DFT results

compound, symmetry, system, theory, remark, result
ZnP3Cl2, No. 3, Si_{P} center, "r2SCAN+rVV10, against HSE06's band edges", -, "defect donor level below the conduction band edge 1.91 eV; acceptor energy level EA measured from the top of the valence band 1.72 eV; trap depth of the deepest defect level, relative to the nearest band edge 0.91 eV; photon energy at the acceptor emission maximum 1.28 eV; classical capture barrier 0.92 eV"
In2GaN3, Cm, O on N's site, a hydrogen-like model (on r2SCAN's band mass), a hydrogen-like estimate, "defect donor level below the conduction band edge 0.01 eV; trap depth of the deepest defect level, relative to the nearest band edge 0.01 eV"
In2Al2SbAs3, No. 5, H_{i} center, "r2SCAN+rVV10, against HSE06's band edges", -, "defect donor level below the conduction band edge 0.59 eV; acceptor energy level EA measured from the top of the valence band 0.67 eV; trap depth of the deepest defect level, relative to the nearest band edge 0.59 eV; E_f(H_i⁺, EF = E_VBM) 1.13 eV"
zinc blende GeSi, No. 216, H_{i} center, "r2SCAN+rVV10, against HSE06's band edges", -, "defect donor level below the conduction band edge 0.68 eV; acceptor energy level EA measured from the top of the valence band 0.41 eV; trap depth of the deepest defect level, relative to the nearest band edge 0.41 eV; E_f(H_i⁺, EF = E_VBM) 1.78 eV"
lithium tantalum vanadium oxide (Li3Ta2VO6), No. 63, H_{i} center, "r2SCAN, against HSE06's band edges", -, "defect donor level below the conduction band edge 1.33 eV; acceptor energy level EA measured from the top of the valence band 1.55 eV; trap depth of the deepest defect level, relative to the nearest band edge 0.76 eV"
germanium diiodide, No. 176, H_{i} center, "r2SCAN+rVV10, against HSE06's band edges", -, "defect donor level below the conduction band edge 0.81 eV; acceptor energy level EA measured from the top of the valence band 0.39 eV; trap depth of the deepest defect level, relative to the nearest band edge 0.39 eV"
Mg3Al2Si3O12, No. 230, Na_{i} center, "r2SCAN, against HSE06's band edges", -, "defect donor level below the conduction band edge 0.68 eV; acceptor energy level EA measured from the top of the valence band 6.37 eV; trap depth of the deepest defect level, relative to the nearest band edge 0.68 eV"
behierite (tantalum borate), -, Cu_{i} center, "r2SCAN, against HSE06's band edges", -, "defect donor level below the conduction band edge 0.57 eV; trap depth of the deepest defect level, relative to the nearest band edge 2.05 eV"
Be8Hg2Po7Te3, P1, interstitial H, "r2SCAN, against HSE06's band edges", -, "defect donor level below the conduction band edge 1.51 eV; acceptor energy level EA measured from the top of the valence band 0.47 eV; trap depth of the deepest defect level, relative to the nearest band edge 0.47 eV; E_f(H_i⁺, EF = E_VBM) 1.31 eV"
sodium platinum oxide (Na2PtO2), No. 71, N_{O} center, "r2SCAN, against HSE06's band edges", -, "defect donor level below the conduction band edge 2.54 eV; depth of the impurity acceptor level above the top of the valence band 1.99 eV; trap depth of the deepest defect level, relative to the nearest band edge 1.10 eV"
potassium copper magnesium telluride (KCuMgTe2), No. 156, H_{i} center, "r2SCAN, against HSE06's band edges", -, "defect donor level below the conduction band edge 1.59 eV; acceptor energy level EA measured from the top of the valence band 0.32 eV; trap depth of the deepest defect level, relative to the nearest band edge 0.32 eV; E_f(H_i⁺, EF = E_VBM) 1.31 eV"
indium aluminum phosphide (InAl3P4), No. 121, Si_{P} center, "r2SCAN, against HSE06's band edges", -, "defect donor level below the conduction band edge 2.22 eV; trap depth of the deepest defect level, relative to the nearest band edge 0.77 eV; depth of the impurity acceptor level above the top of the valence band 0.77 eV"
AsSe2, C2, interstitial H, "r2SCAN+rVV10, against HSE06's band edges", -, "defect donor level below the conduction band edge 0.91 eV; acceptor energy level EA measured from the top of the valence band 0.86 eV; trap depth of the deepest defect level, relative to the nearest band edge 0.86 eV; E_f(H_i⁺, EF = E_VBM) 0.64 eV"
2H-molybdenum ditelluride, No. 194, H_{i} center, "r2SCAN+rVV10, against HSE06's band edges", -, "defect donor level below the conduction band edge 0.16 eV; trap depth of the deepest defect level, relative to the nearest band edge 0.16 eV; E_f(H_i⁺, EF = E_VBM) 0.47 eV"
SrAg2SiS4, No. 23, H_{i} center, "r2SCAN+rVV10, against HSE06's band edges", -, "defect donor level below the conduction band edge 1.29 eV; acceptor energy level EA measured from the top of the valence band 0.40 eV; trap depth of the deepest defect level, relative to the nearest band edge 0.40 eV; E_f(H_i⁺, EF = E_VBM) 1.58 eV"
chalcopyrite zinc silicon phosphide, -, H_{i} center, "r2SCAN, against HSE06's band edges", -, "defect donor level below the conduction band edge 0.64 eV; trap depth of the deepest defect level, relative to the nearest band edge 0.64 eV; acceptor energy level EA measured from the top of the valence band 1.35 eV; E_f(H_i⁺, EF = E_VBM) 0.71 eV"
magnesium cadmium sulfide (MgCdS2), No. 122, N_{S} center, "r2SCAN, against HSE06's band edges", -, "defect donor level below the conduction band edge 2.51 eV; N acceptor transition level relative to the VBM 0.98 eV; trap depth of the deepest defect level, relative to the nearest band edge 0.98 eV"
Cs2PdTe2, Immm, interstitial H, "r2SCAN+rVV10, against HSE06's band edges", -, "defect donor level below the conduction band edge 0.82 eV; trap depth of the deepest defect level, relative to the nearest band edge 0.49 eV; E_f(H_i⁺, EF = E_VBM) 1.11 eV"
LiRhSeS, No. 160, H_{i} center, "r2SCAN, against HSE06's band edges", -, "defect donor level below the conduction band edge 0.59 eV; acceptor energy level EA measured from the top of the valence band 1.23 eV; trap depth of the deepest defect level, relative to the nearest band edge 0.59 eV; defect formation energy of the +1 hydrogen interstitial at the valence band edge with respect to gaseous H2 0.39 eV"
Sn3O4F4, C2/c, F vacancy, "r2SCAN+rVV10, against HSE06's band edges", -, "defect donor level below the conduction band edge 0.95 eV; acceptor energy level EA measured from the top of the valence band 3.56 eV; trap depth of the deepest defect level, relative to the nearest band edge 0.95 eV"
calcium magnesium zinc arsenide (CaMgZnAs2), No. 156, H_{i} center, "r2SCAN, against HSE06's band edges", -, "defect donor level below the conduction band edge 0.82 eV; acceptor energy level EA measured from the top of the valence band 0.73 eV; trap depth of the deepest defect level, relative to the nearest band edge 0.73 eV; E_f(H_i⁺, EF = E_VBM) 1.17 eV"
Mg4Zn2As3N9, No. 36, V_{Mg} center, "r2SCAN, against HSE06's band edges", -, "defect donor level below the conduction band edge 2.68 eV; acceptor energy level EA measured from the top of the valence band 1.73 eV; trap depth of the deepest defect level, relative to the nearest band edge 1.73 eV"
Bi3O3(AsO4), R3m, Pb on Bi's site, "r2SCAN, against HSE06's band edges", -, "defect donor level below the conduction band edge 2.34 eV; trap depth of the deepest defect level, relative to the nearest band edge 1.06 eV; depth of the impurity acceptor level above the top of the valence band 1.06 eV"
Ba3Si4S, No. 140, H_{i} center, "r2SCAN, against HSE06's band edges", -, "defect donor level below the conduction band edge 0.28 eV; acceptor energy level EA measured from the top of the valence band 0.98 eV; trap depth of the deepest defect level, relative to the nearest band edge 0.28 eV; E_f(H_i⁺, EF = E_VBM) 0.43 eV"